Simulation summary

With DFT-r2SCAN, we obtain for tetragonal Fe₄Ni₅ (#139) a formation energy of -0.08 eV/atom. With DFT-r2SCAN, we obtain for tetragonal BaAu₃Ge (#107) a density of states within about 0.2 eV of the Fermi level of 0.427 states/eV per atom. Calculations on a neutral Nb-site vacancy (V_Nb) (site 2 of 3) in trigonal Ta₅Nb₃C₂N₂ (#156) (48 atoms/cell) with DFT-PBEsol yield a density of states within about 0.4 eV of the Fermi level of 0.407 states/eV per atom. Calculations on rhombohedral SbAs₃P₁₂ (#160) with PET-OMat-S (machine-learned potential) (remark: doubtful: it includes the strain energy of another functional's geometry) yield an energy of mixing from AsP3 and SbP3 in the R3m structure of 2.877 meV/atom. With SevenNet-0 (machine-learned potential), we obtain for an Al dopant on a Ga site (Al_Ga) (site 4 of 4) in rhombohedral Ga₆AsSb₅ (#146) (site fraction 1/12) a substitution energy of -0.12 eV. Calculations on monoclinic PdPt₅Sn₈ (#10) with DFT-r2SCAN (remark: doubtful: it includes the strain energy of another functional's geometry) yield a formation energy of -0.51 eV/atom. Calculations on a (110) slab of monoclinic La₃NPSb (#11) (11.5 Å slab) with DFT-r2SCAN yield an ionization energy of 3.57 eV. Calculations on an As dopant on a Sb site (As_Sb) (site 3 of 5) in rhombohedral InGaAl₃Sb₅ (#160) (site fraction 1/20) with DFT (LDA) yield a computed gap between filled and empty levels of 0.015 eV. Calculations on the (100) surface of MnCu4S5 (I-4) (12.1 Å film) with vdW-DF2 yield a computed band gap of 0.00 eV. With MACE-MPA-0 (machine-learned potential), we obtain for a neutral Pt interstitial in SnPt4Se10 (P-3m1) (45-atom cell, from the pure elements) (remark: doubtful: it includes the strain energy of another functional's geometry) a formation energy of 1.63 eV. With DFT-PBEsol, we obtain for monoclinic Zr₄CO (#10) a bulk modulus of 146 GPa. Calculations on rhombohedral Hf₆SnC (#148) with DFT-PBEsol (remark: without LO-TO splitting) yield a highest zone-center phonon frequency of 615 cm-1. With DFT-HSE06, we obtain for SrCaMg8Ge6 (I4/mmm) a density of states within about 0.4 eV of the Fermi level of 0.123 states/eV per atom. With MACE-MPA-0 (machine-learned potential), we obtain for tetragonal Sn₂Si₃C₂Ge₃ (#119) (remark: doubtful: it relaxed to a cell whose proportions differ from the given one's by over 8%; without LO-TO splitting) a highest zone-center phonon frequency of 521 cm-1. Calculations on a (010) slab of monoclinic Pd₅Se (#12) (4.3 Å slab) with HISS yield a density of states within about 0.2 eV of the Fermi level of 0.533 states/eV per atom. With HSE03, we obtain for a (112̄0) slab of rhombohedral PtNi₂Si₄ (#166) (9.2 Å slab) a computed band gap of 0.00 eV.